Crystal; Space group; System; Theory; Energy above rivals once emptied of Li [meV per atom]
LiAlCr4O8; F-43m; element: Li; r2SCAN+U; 99
LiGaCr4O8; F-43m; element: Li; r2SCAN+U; 72
LiCrVO4F; P-1, No. 2; element: Li; r2SCAN+U; 87
Li3Fe2(PO4)3; R-3; element: Li; r2SCAN+U; 177
LiMn3O6 (lithium manganese oxide); C2/m, No. 12; element: Li; r2SCAN+U; 52
Li2Co2(SO4)3; I-4; element: Li; r2SCAN+U; 88